Computed values

one NO molecule on free-standing monolayer 1H-MoS2 with a vacancy of one Mo and all its six S neighbours, dissociated and chemisorbed; r²SCAN+rVV10 (remark: one such state, which may not be the lowest); d(COM–sheet mid-plane) 0.21 Å; radial distance of the mass center from the surface normal through the defect center 0.87 Å; Bader charge of the molecule's atoms together -2.10 e; d_min(N_mol–Mo_sheet) 1.83 Å; d_min(O_mol–Mo_sheet) 1.91 Å; N-O distance between the molecule's formerly bonded atoms 2.921 Å